First-principles data

Hf4PdAg (P4/mmm) by isotropic Eliashberg theory in PBEsol -> superconducting critical temperature Tc from the isotropic Eliashberg equations 0.2 K
cobalt ditelluride (Pnnm, orthorhombic) by isotropic Eliashberg theory in PBEsol -> superconducting critical temperature Tc from the isotropic Eliashberg equations 0.2 K
CdMoZr2 (P4/mmm, tetragonal) by isotropic Eliashberg theory in PBEsol -> superconducting critical temperature Tc from the isotropic Eliashberg equations 1.9 K
CN3Ti4 (Pm-3m, cubic) by isotropic Eliashberg theory in PBEsol -> superconducting critical temperature Tc from the isotropic Eliashberg equations 3.6 K